Crystal  Symmetry  Case  Theory  Remark  Result
a-Si3N4 surface bearing 4.3 NH2 groups and 4.3 NH groups per nm²  -  HfI4 adsorbed on a full inhibitor layer of acetylacetone (enol) (bound by Hacac + NH2* → C5H7O2* + NH3; 3.4 per nm²), lateral cell area: 1.16 nm²  rev-vdW-DF2//r²SCAN+rVV10  not checked against measurements; one patch of a glass that a learned potential made; the slab has a lower form  molecular adsorption energy (negative if bound) -1.36 eV
Al at the coincidence interface of Ir(111) with Ta-terminated WC-type TaN(0001)  -  one solute atom per 1.02 nm², matched at 16:13 surface cells, rotated by 13.9°, TaN strained by 2.7% and 2.7%  r²SCAN  not checked against measurements; an idealized interface, with no sites tried inside the TaN; the host has moments that may be an artifact; the conductor would break within itself first  free-surface segregation energy of a substitutional solute in iridium, segregated to the Ir fracture surface (negative if bound) -0.50 eV
K atom dissolved interstitially in amorphous Si2N2O  -  charge state +1, E_F at midgap, averaged over the lowest-energy site of each cell  PBEsol on r²SCAN geometries  not checked against measurements; a learned potential made the glass; the guest binds to a flaw of the glass in some cells; the glass settled further in some cells  dissolution energy relative to bulk K -1.36 eV; E_sol vs. isolated K atom -2.29 eV
methylated amorphous SiO2 (a model of SiOCH), with 2.8 Si-CH3 and 1.4 OH per nm²  -  hexamethyldisilazane adsorbed, 1.45 nm² cell, gas at 10 Pa  transition-state theory on optB88-vdW//r²SCAN+rVV10  not checked against measurements; one patch of a glass that a learned potential made; the slab may have a lower form  log10 θ_mol,eq (fractional, non-reactive) at 250 °C -3.5
an O vacancy near the interface of amorphous SiO2 on amorphous InGaZnO4  -  3.3 Å into the amorphous InGaZnO4 from interface 1  r²SCAN  one site in one model; one charge is only metastable; the glass itself may hold the carrier; includes a wider rearrangement of the stack; a lower structure may be missing; the same calculation in HSE06 missed its lab check  (+2/0) charge transition level above the a-InGaZnO4 VBM 1.96 eV
bixbyite indium(III) oxide  Ia-3  Na substituting for In, charge -1, spin 1/2, on the In site with 6 O at a mean 2.18 Å, about C1 symmetry, nucleus: O with 3 In at 2.16 to 2.40 Å and 1 Na at 2.48 Å, with the most spin  HSE06  this charge is never the stable one  smallest-magnitude principal value of the ¹⁷O hyperfine tensor 81.8 MHz; ¹⁷O principal hyperfine coupling constant (middle by magnitude) 82.9 MHz; ¹⁷O HFC principal value A_ii (greatest in magnitude) -285 MHz; core-polarization contribution to the ¹⁷O isotropic hyperfine coupling constant 106 MHz
ZnO (P63mc) with Al on 1.39% of the Zn sites (5.9×10²⁰ cm⁻³)  -  periodic array of neutral dopants, at the undoped r2SCAN lattice, no spin-orbit coupling  TASK on r²SCAN geometries  the same calculation in HSE06 missed its lab check  calculated Δ(E_C − E_V) on doping for the host-like band edges -0.015 eV
the gas-phase dissociation TiH4 → TiH3 + H  -  -  PBE0-D3(BJ)//ωB97X-D3(BJ)  not checked against measurements  bond dissociation energy (BDE) at 0 K 2.20 eV
amorphous InGaZnO4 with a low mass density of 4.75 g cm⁻³  -  O atom (bonded to 1 In, 1 Ga and 1 Zn; 3.30 Å from the defect) at interstitial H (charge -1; as H on metal; nearest metals In at 1.8 Å, Ga at 2.7 Å, Zn at 2.8 Å, Ga at 3.1 Å and In at 3.3 Å)  HSE06 on r²SCAN geometries  such values missed their lab check; a learned potential made the glass; usually not the lowest form at this charge  ¹⁷O NMR quadrupolar coupling parameter C_Q 5.53 MHz
fluorosilicate glass (SiOF) with 7% F (modelled as Si36F8O68)  -  one triplet O2 molecule  r²SCAN on r²SCAN+rVV10 geometries  not checked against measurements; the glass is a bond-switching model; the search can miss sites where the gas takes an electron or reacts  binding energy at the deepest site in the host (free gas as zero, negative if bound, median across 5 cells) -0.10 eV
aqueous Ge–O bond hydrolysis in the SiGe oxide cluster model Ge(OH)2F-OSiH3  -  3 additional explicit water molecules, pure water, associative mechanism  ωB97M-V/SMD//B3LYP-D4  this method missed its lab check; the change with temperature is unreliable  free energy of activation ΔG_act (80 °C, max. rise from reactants or any prior minimum) 34.5 kJ/mol; log10 of the Eyring rate constant per bond (s⁻¹) in pure water at 80 °C 7.8; free energy of activation ΔG_act (160 °C, max. rise from reactants or any prior minimum) 48.3 kJ/mol; log10 of the Eyring rate constant per bond (s⁻¹) in pure water at 160 °C 7.1
wurtzite Al0.67Sc0.33N:Ge with 18.8% cation-site substitution and 6.25% of cation sites vacant for charge compensation  -  fully relaxed, single Al20Sc16Ge9N48 SQS  r²SCAN+rVV10  -  volume per cation site 23.21 Å3; axial ratio 1.497; mean wurtzite internal parameter u 0.4061
gas-phase dissociation YEtCl2 → YCl2 + C2H5  -  -  ωB97M-V//ωB97X-D3(BJ)  not checked against measurements  bond dissociation energy (BDE) at 0 K 2.85 eV
SiO2 (nitrided) on SiC (4H polytype, polar planes)  -  Si atom (bonded to 3 C at 1.90 Å; 0.0 Å from the defect's centre; 0.7 Å into the 4H-SiC from the interface at the Si face (0001) of 4H-SiC) at a Si dangling bond (backed by three C) (charge 0; spin moment 1 μB; 0.7 Å into the 4H-SiC from the interface at the Si face (0001) of 4H-SiC) in a stack  HSE06 ΔSCF  atoms' shifts narrowly missed their lab check; one small model of the interface; the mean of any spin-split line; the frozen core made Si's shifts 12% too large in test molecules  E_B(Si 2p) − ⟨E_B⟩(Si 2p inside defect-free 4H-SiC) -0.12 eV
Si-terminated CoSi2(111) surface with one Si atom at 4.5 Å depth replaced by Mo  -  -  BEEF-vdW on rescaled rev-vdW-DF2 geometries  the same calculation in rev-vdW-DF2 missed its lab check on pure metals; the thin clean slab is slightly more stable with its upper planes slid  substitution energy of Mo for Si relative to bulk Mo and bulk Si 0.59 eV; segregation energy relative to the equivalent site 6.1 Å below the surface (negative if this site is favored) 0.02 eV
wurtzite Al0.75Sc0.25N with 8.33% B on the cation sublattice  -  (0001)-oriented film at -2% biaxial strain, single Al32Sc12B4N48 special quasirandom structure  PBEsol  not checked against measurements  static relative permittivity ε_r normal to c at constant strain 10.54; static k value along c at fixed strain 12.12
[Ni(NH3)3(H2O)3]²⁺ in aqueous solution  -  octahedral, S = 1  B3LYP-D4/C-PCM with 12 explicit outer waters  -  avg. d(Ni–NH3) 2.103 Å; mean Ni–O(aqua) distance 2.158 Å; number of hydrogen bonds donated to outer-sphere water molecules 7; number of hydrogen bonds donated to the solute by outer-shell water molecules 3
Ti-doped monoclinic ZrO2 (P21/c) with 18.8% of cation sites substituted  -  fully relaxed, single Zr26Ti6O64 SQS  r²SCAN  -  one third of the trace of the static dielectric tensor at fixed strain 23.4; ε_min^S (static, smallest principal value) 17.7; intermediate principal low-frequency dielectric constant at constant strain, ionic plus electronic 23.8; highest principal static relative permittivity at constant strain 28.6
interstitial B at the metastable form of the coincidence interface of Al-terminated θ-CuAl2(001) with N-terminated WC-type TaN(0001)  -  preferred site, area per solute 1.08 nm², surface cell ratio 3:15, relative rotation 15°, residual TaN strain 0.1% / -3.7%  r²SCAN  an idealized interface, with no sites tried inside the TaN; the clean interface may be only metastable; a lower structure may exist  nearest Cu neighbour distance from the B solute 2.08 Å; nearest Al neighbour distance from the B solute 2.10 Å; Voronoi volume V_V of solute B 10.3 Å3
gaseous RuCl(CO)⁺  -  triplet, cation of: carbonylchlororuthenium  B2GP-PLYP-D3(BJ)//ωB97X-D3(BJ)  -  electronic spin-state splitting E_quintet − E_triplet 0.25 eV
the Ta adatom on Si/Ta-terminated CuAl2-type Ta2Si(101)  -  ideal cut, lowest-energy termination  r²SCAN + transition-state theory with r²SCAN vibrations  this method missed its lab check on pure metals' adatoms; its lowest form is Ta on Si's site plus Si adatom; this ideal face wouldn't be stable in equilibrium  lg D_defect (D in cm²/s, 300 °C, along [-1-11]) -15.0; base-10 logarithm of the surface mass-transport coefficient δD in cm³ s⁻¹ in the [-1-11] direction at 100 °C, stoichiometric material -36.4; base-10 logarithm of the surface mass-transport coefficient δD in cm³ s⁻¹ in the [-1-11] direction at 300 °C, stoichiometric material -27.3; base-10 logarithm of the surface mass-transport coefficient δD in cm³ s⁻¹ in the [-1-11] direction at 400 °C, stoichiometric material -24.8
monoclinic ZrO2  P21/c  Ru on Zr's site, net spin 3 μB at charge +1 and 2 μB at charge 0  HSE06  such values missed their lab check  emission FWHM at 0 K for electron capture in charge state +1 0.52 eV
amorphous Ga2O3  -  O atom (bonded to 4 Ga at 1.89 to 2.24 Å), defect-free, quenched sample 4  HSE06 on r²SCAN geometries  such values missed their lab check; a learned potential made the glass  ¹⁷O NMR quadrupolar coupling parameter C_Q 2.80 MHz
HF attack on a SiH(GeH3)(SiH3)-GeH3 cluster representing SiGe with Si–Ge bond rupture in aqueous medium  -  plus 3 explicit H2O, etchant conc. 1 M, proceeding associatively  r²SCAN-D4/SMD//B3LYP-D4  this method missed its lab check; ωB97M-V's barriers for Ge and SiGe are far above those from measured etch rates  free energy of activation ΔG_act (25 °C, max. rise from reactants or any prior minimum) 107.7 kJ/mol; decadic logarithm of the Eyring–Polanyi rate per bond in s⁻¹ at 25 °C with etchant at 1 mol dm⁻³ -6.1
clean Cu(111) surface  -  butylamine adsorbed, lateral cell area: 0.88 nm²  RPBE//r²SCAN+rVV10  not checked against measurements  molecular adsorption energy (negative if bound) 0.07 eV
Sn at the Σ3 (112)[1-10] symmetric tilt grain boundary in fcc Rh  -  one solute atom per 0.71 nm²  PBEsol  only its sign in r2SCAN was checked against measurements  Rice-Wang strengthening energy per solute atom (positive = strengthening, negative = embrittling), solute left at its as-cleaved site -0.60 eV
OsAl  Pm-3m  hop of a host Os atom into an adjacent Os vacancy, migration path of 3 Å, initial-to-final site vector (1, 0, 0) in crystal coordinates  PBEsol + a wind-force scattering model  the same calculation in r2SCAN missed its lab check; its sign is often wrong in transition metals  electron-wind coefficient K = Z*_wind ρ for current along the jump (negative for a push along the electron flow) -91 micro-ohm cm
the gas-phase dissociative electron attachment e⁻ + ZrCl2(NEtMe) → ZrCl2⁻ + NEtMe  -  -  r²SCAN-D4//ωB97X-D3(BJ)  not checked against measurements  thermochemical onset at 0 K 2.62 eV
isolated system of one neutral potassium atom and one neutral zinc atom  -  lowest-energy electronic solution found  scalar-relativistic r²SCAN  -  HOMO level at 0.5 Å separation -3.47 eV; HOMO level at 0.6 Å separation -3.05 eV; HOMO level at 0.7 Å separation -2.60 eV; HOMO level at 0.8 Å separation -2.53 eV; HOMO level at 0.9 Å separation -2.55 eV; HOMO level at 1 Å separation -2.56 eV
gaseous InCl2(NH3)  -  name: amminedichloroindium  binary-encounter-Bethe (BEB) theory on Hartree-Fock orbitals with an ωB97M-V threshold  not checked against measurements  electron-impact total ionization cross section (TICS) at 10 eV 0.266 Å²; electron-impact total ionization cross section (TICS) at 12 eV 0.644 Å²; electron-impact total ionization cross section (TICS) at 15 eV 2.57 Å²; electron-impact total ionization cross section (TICS) at 20 eV 5.54 Å²; electron-impact total ionization cross section (TICS) at 30 eV 9.41 Å²; electron-impact total ionization cross section (TICS) at 50 eV 12.6 Å²
Ni2TaAl  Fm-3m  cell and coordinates from the r²SCAN meta-GGA  PBEsol  the lattice has imaginary phonons at 295 K in one or more functionals  ρ₀ × λ, isotropic constant electron mean free path 12.0 ×10⁻¹⁶ Ω m²
Ag substituting for one Mo atom 2.3 Å beneath the stepped Mo(321) surface  -  -  RPBE on rescaled rev-vdW-DF2 geometries  the same calculation in rev-vdW-DF2 missed its lab check on pure metals  substitution energy of Ag for Mo relative to bulk Ag and bulk Mo 2.23 eV; segregation energy relative to the equivalent site 4.0 Å below the surface (negative if this site is favored) 0.31 eV